Calculated properties

r²SCAN run on kagome Fe3Sn2 in R-3m, isolated Si solute atom (remark: it replaces Sn) finished: solution energy at the solubility limit = 0.68 eV, volume difference relative to the pure host = -8.2 Å³ per solute atom, solute magnetic moment = -0.2 μB
HSE run on thoreaulite (O6SnTa2), substitutional titanium impurity at the tantalum site (TiTa) finished: double acceptor level (1-/2-) above E_v = 2.32 eV, double acceptor level (1-/2-) below E_c = 0.71 eV
HSE run on zincblende boron arsenide, diffusion of B-site Zn via B vacancies, 4- charge state (remark: The guest and the vacancy have formal charges of one sign, so they may repel, and be kept together only by the definition; In r2SCAN a form with the empty site further from the guest, or the host further rearranged, lies up to 0.2 eV below the lowest compact form; The r2SCAN search in 216 sites also met a path whose top is at only about 3.1 eV; this method missed its lab check) finished: barrier to long-range migration in 3D = 3.98 eV
r2SCAN with HSE06 band edges run on Hf2O5Se2Y2 in I4/mmm, vacancy on the oxygen sublattice (VO), 8g (0, 0.5, 0.1), in the defect's most favourable growth limit (remark: further charges may be stable) finished: formation energy (charge +2, Fermi level at VBM) = -1.09 eV, formation energy (charge +1, Fermi level at VBM) = -0.29 eV, formation energy (charge 0, Fermi level at VBM) = 1.09 eV